{"compound": "tetragonal Sc4Pd3Cu", "space_group": "P4/mmm, no. 123", "method": "r²SCAN", "unscreened plasma energy of free electrons [eV]": 5.38, "least unscreened plasma energy over polarisations [eV]": 3.68, "lowest plasmon [eV]": 11.70, "plasmonic quality −ε1/ε2 at 633 nm": 0.91, "sunlight absorbed by an opaque piece [%]": 37, "daylight through a 10 nm film [%]": 58}
{"compound": "monoclinic TlAgCd2Cl8", "space_group": "P2/m, no. 10", "method": "r2SCAN+rVV10 shifted to the HSE06 gap", "calculated onset above band gap [eV]": 0.56, "onset of direct absorption at 10 per μm [eV]": 3.43, "direct absorption at 589 nm [per μm]": 0.19, "efficiency of an ideal solar cell 0.5 μm thick by direct absorption [%]": 11.3}
{"compound": "hexagonal ZrCuAl", "space_group": "P-62m, no. 189", "method": "r²SCAN", "shear modulus [GPa]": 78.2, "Young's modulus [GPa]": 196, "Poisson ratio": 0.25, "density [g/cm³]": 6.10, "hydrostatic bulk modulus [GPa]": 132, "universal anisotropy index": 0.49}
{"compound": "monoclinic Na2SnTeO6", "space_group": "P2_1/c, no. 14", "method": "r²SCAN", "elastic constant (C44) [GPa]": 90.7, "elastic constant (C55) [GPa]": 82.3, "elastic constant (C66) [GPa]": 119, "elastic constant (C15) [GPa]": -0.5, "elastic constant (C25) [GPa]": -1.4, "elastic constant (C35) [GPa]": 4.1}
{"compound": "tetragonal ScHfZrCu", "space_group": "P4mm, no. 99", "method": "r²SCAN", "width of hyperbolic range [eV]": 0.00, "mean interband ε2 from 800 to 2500 nm": 44}
{"compound": "monoclinic Li4GdOsO6", "space_group": "C2, no. 5", "method": "r²SCAN", "electron mass (along a) [m_e]": 2.5, "electron mass (along b) [m_e]": 3.7}
{"compound": "monoclinic Sc5Co", "space_group": "C2/m, no. 12", "method": "r²SCAN", "log moment slope with log volume": 1.11, "hydrostatic bulk modulus [GPa]": 60.1}
{"compound": "monoclinic BaBiMgF7", "space_group": "P2_1/c, no. 14", "method": "r²SCAN", "quadrupole coupling size (Bi) [MHz]": 110, "highest NQR line (Bi) [MHz]": 18.0, "field gradient Vzz (Mg) [×10²¹ V/m²]": -1.42, "field gradient's asymmetry (Mg)": 0.67, "quadrupole coupling size (Mg) [MHz]": 6.81, "highest NQR line (Mg) [MHz]": 1.90}
{"compound": "hexagonal GdYAl6", "space_group": "P-6m2, no. 187", "method": "r²SCAN", "states at the Fermi level per eV per atom of its element (Gd 5d)": 0.47, "states at the Fermi level per eV per atom of its element (Gd 4f)": 0.036, "states at the Fermi level per eV per atom of its element (Y 4d)": 0.48, "states at the Fermi level per eV per atom of its element (Al 3p)": 0.20}
{"compound": "Pd6SnSb2", "space_group": "P-62m", "method": "r²SCAN", "unscreened plasma energy of free electrons [eV]": 4.91, "least unscreened plasma energy over polarisations [eV]": 4.47, "lowest plasmon [eV]": 13.77, "plasmonic quality −ε1/ε2 at 633 nm": 0.33, "sunlight absorbed by an opaque piece [%]": 39, "daylight through a 10 nm film [%]": 30}
{"compound": "monoclinic C4H15NO12Si5", "space_group": "P2_1, no. 4", "method": "r2SCAN+rVV10", "mean electron effective mass [m_e]": 0.57}
{"compound": "Pr2Bi", "space_group": "I4/mmm", "method": "r2SCAN+rVV10", "sizes of spin moments without 4f moments (with spin-orbit coupling, Pr) [μB]": 0.23, "net spin moment without 4f moments (with spin-orbit coupling) [μB per formula unit]": 0.92}
{"compound": "tetragonal Mg5Ni4Ag", "space_group": "P4/mmm, no. 123", "method": "r²SCAN", "resistivity times mean free path along worst axis [×10⁻¹⁶ Ω m²]": 19.6}
{"compound": "triclinic Rb2VTe3", "space_group": "P-1, no. 2", "method": "HSE", "calculated band gap [eV]": 1.53}
{"compound": "tetragonal SmAgS2", "space_group": "P4_32_12, no. 96", "method": "r²SCAN", "mean Bader basin volume (Ag) [Å³]": 21.9, "mean Bader basin volume (Sm) [Å³]": 17.8, "mean Bader basin volume (S) [Å³]": 28.2}
{"compound": "hexagonal Ta4GaC3", "space_group": "P6_3/mmc, no. 194", "method": "r²SCAN", "field gradient Vzz (Ga) [×10²¹ V/m²]": -13.6, "field gradient's asymmetry (Ga)": 0.00, "quadrupole coupling size (Ga) [MHz]": 56.3, "highest NQR line (Ga) [MHz]": 28.2}